Simulation summary

With DFT (r2SCAN), we obtain for YCoGa3Ge (space group I4mm) (remark: metallic, and in good metals electrons carry most of the heat) a ratio of bulk to shear moduli (K/G) of 1.71, a longitudinal acoustic velocity of 5.01 km/s, a vt of 2.87 km/s, a mean sound velocity vm of 3.19 km/s, a Debye temperature of 368 K and a κph,min of 0.90 W/mK.

Calculations on B2 calcium telluride with r2SCAN+rVV10 yield a pressure derivative of the band gap of -55.7 meV/GPa, a calculated band-gap deformation potential dE_g/d ln V of 2.47 eV, a calculated change in the smallest direct energy gap per unit volumetric strain of 2.47 eV and an incompressibility K of 44.4 GPa. When CaTe (NaCl type, Fm-3m) is measured, the bulk modulus is 42 GPa (mean cation polyhedral modulus, equals crystal's by symmetry).

Calculations on Ca2HgAsP (space group Cmc21) with r2SCAN shifted to the HSE06 gap yield a calculated onset energy in excess of the band gap Eg of 0.23 eV, a direct optical absorption onset E_onset at 10 μm⁻¹ of 2.00 eV, a coefficient of direct absorption for 589 nm light of 11 per μm and a maximum theoretical PV efficiency for a 0.5-micrometer-thick absorber (direct absorption only) of 27.1 %.

Calculations on Ta2ZnAl (space group Amm2) with DFT (r2SCAN) yield a ΔHf of -0.17 eV per atom.

Calculations on Sc3Se2 (space group R-3m) with hybrid DFT (HSE06) yield a calculated Eg of 0.00 eV.

Calculations on CaPd2Ga2 (space group P4/nmm) with DFT (r2SCAN) yield a modulus of rigidity (G) of 20.0 GPa, a Young's modulus E of 55.9 GPa, a ν of 0.40, a calculated density of 6.98 g/cm³, an incompressibility K of 91.8 GPa and a Ranganathan–Ostoja-Starzewski anisotropy index of 2.1.

Calculations on C4H14CaN2O7 (space group P-1) with r2SCAN+rVV10 yield an effective hole mass parallel to a of 1.1 m0, an effective hole mass along a direction tilted 15° from the normal to the a–b plane of 22 m0 and a hole effective mass mh* at 20° from [010] of 42 m0.

Calculations on Pb2ZrTiO6 (space group P4mm) with DFT (r2SCAN) yield a pressure derivative of the band gap of -0.1 meV/GPa, a calculated band-gap deformation potential dE_g/d ln V of 0.01 eV and an incompressibility K of 95.7 GPa. When PbZr0.5Ti0.5O3 (alloy) is measured, the bulk modulus is 76 GPa (ceramic, sample possibly porous).

Calculations on MnFe3Te4 (space group Cm) with DFT (r2SCAN) yield an average net Bader charge per Mn atom of 0.76 e, an average net Bader charge per Fe atom of 0.66 e and an average net Bader charge per Te atom of -0.68 e.

With r2SCAN+U, we obtain for Ni5O8 (space group Imm2) an average electron effective mass of 3.30 m0.

With DFT (r2SCAN), we obtain for Mg3InGa12 (space group P4/mmm) a reflectance at a wavelength of 450 nm of 90 %, a reflectance at a wavelength of 550 nm of 90 %, a reflectance at a wavelength of 633 nm of 90 % and a reflectance at a wavelength of 650 nm of 90 %.

Calculations on RbMgBO3 (space group P213) with hybrid DFT (HSE06) yield a calculated Eg of 6.19 eV.

With DFT (r2SCAN), we obtain for Sc2Fe2In (space group C2/m) a ΔHf of -0.11 eV per atom.

Calculations on BaMgAu4Sn2 (space group R-3m) with DFT (r2SCAN) yield a volume of 23.6 Å³ per atom.

Calculations on antimony (space group I41/amd) with r2SCAN+rVV10 yield a volume-specific absorption cross-section σ_abs/V of a small sphere in H₂O (400–700 nm) of 7.6 μm²/μm³ and a volume-specific absorption cross-section σ_abs/V of a small sphere in H₂O (700–1350 nm) of 1.2 μm²/μm³.

Calculations on Rb3Ca2PbF9 (space group P-3m1) with DFT (r2SCAN) yield a principal component of the electric field gradient at the calcium site of 0.25 ×10²¹ V/m², a Ca quadrupolar asymmetry parameter ηQ of 0.00, a magnitude of CQ(Ca) of 0.243 MHz, a highest NQR transition frequency for Ca of 0.052 MHz, a principal component of the electric field gradient at the lead site of -2.89 ×10²¹ V/m² and a Pb quadrupolar asymmetry parameter ηQ of 0.00.

Calculations on MnRhCuSn (space group F-43m) with DFT (r2SCAN) yield a manganese 3d occupation number per atom of 5.5, a mean energy of the filled manganese 3d states measured from the Fermi level of -3.15 eV, a rhodium 4d occupation number per atom of 8.6, a mean energy of the filled rhodium 4d states measured from the Fermi level of -2.66 eV, a copper 3d occupation number per atom of 9.8 and a mean energy of the filled copper 3d states measured from the Fermi level of -3.50 eV.

Calculations on C14H16Cl2PtS2 (space group P-1) with r2SCAN+rVV10 yield a SOC-corrected cohesive energy of 4.67 eV per atom.

With DFT (r2SCAN), we obtain for CePd2Zn3 (space group P6/mmm) a volume-specific absorption cross-section σ_abs/V of a small sphere in H₂O (400–700 nm) of 26 μm²/μm³ and a volume-specific absorption cross-section σ_abs/V of a small sphere in H₂O (700–1350 nm) of 5.0 μm²/μm³.

Calculations on Y2SbSe (space group Pmmn) with r2SCAN+rVV10 yield a principal component of the electric field gradient at the antimony site of 0.98 ×10²¹ V/m², a Sb quadrupolar asymmetry parameter ηQ of 0.72, a magnitude of CQ(Sb) of 12.9 MHz, a highest NQR transition frequency for Sb of 3.57 MHz, a principal component of the electric field gradient at the selenium site of -2.36 ×10²¹ V/m² and a Se quadrupolar asymmetry parameter ηQ of 0.25.

With r2SCAN+rVV10, we obtain for C5H6F6O2 (space group P1) an average electron effective mass of 1.20 m0.

Calculations on CaFeB4 (space group Pbam) with DFT (r2SCAN) yield an elastic constant C11 of 469 GPa, an elastic constant C12 of 51.5 GPa, an elastic constant C13 of 65.3 GPa, an elastic constant C22 of 463 GPa, an elastic constant C23 of 69.5 GPa and an elastic constant C33 of 346 GPa.

With hybrid DFT (HSE06), we obtain for Sr7Ru4O19 (space group C2/m) a calculated smallest direct gap of 0.51 eV.

With DFT (r2SCAN), we obtain for Rh2CuGe (space group P4/mmm) a rhodium 4d occupation number per atom of 8.5, a mean energy of the filled rhodium 4d states measured from the Fermi level of -2.78 eV, a copper 3d occupation number per atom of 9.7, a mean energy of the filled copper 3d states measured from the Fermi level of -2.50 eV, a germanium 4s occupation number per atom of 1.3 and a mean energy of the filled germanium 4s states measured from the Fermi level of -10.01 eV.